[PBE0-D3(BJ)//ωB97X-D3(BJ)] gas-phase dissociative electron attachment e⁻ + Ti(OMe)4(SMe2) → Ti(OMe)3(SMe2)⁻ (as loosely held pieces) + OCH3 (remark: not checked against measurements): thermochemical threshold at 0 K = 3.87 eV
[LAK on r2SCAN geometries] amorphous In-Ga-Zn oxide (In:Ga:Zn = 2:1:1), O atom (bonded to 4 In at 2.14 to 2.58 Å), defect-free, quenched sample 8 (remark: such values missed their lab check; a learned potential made the glass): oxygen-17 quadrupolar coupling C_Q = 1.85 MHz
[HSE06 ΔSCF on r2SCAN+rVV10 geometries] bare (001) surface of monoclinic ZrO₂, Mo atom (in ClMoO2; bonded to 2 O and Cl, and to 2 O of the surface) of reacted MoO2Cl2 (split into ClMoO2 (on O and Zr) and Cl (on Zr)), θ = 0.93 nm⁻² (remark: not checked against measurements; the surface is metastable, as it has a lower form; other products may be lower; less sure, as electrons probably drifted into a level that the hole pulls down; less sure for a transition metal in a compound): Mo 3d5/2 core-level shift (CLS) referenced to Mo with 2 O and 2 Cl neighbors in the free MoO₂Cl₂ molecule = -1.10 eV
[ωB97M-V/SMD//B3LYP-D4] first transition state in the aqueous cleavage of the In-O bond of In(OH)2(H2O)-OSn(OH)3 (a cluster model of an oxide of In, Ga, Zn or Sn, such as IGZO or ITO) by F⁻, 3 further explicit waters, etchant at 1 mol/L, a path on which the metal first binds the new group; at this point: In-F forms: Wiberg bond index of the forming In–F bond = 0.10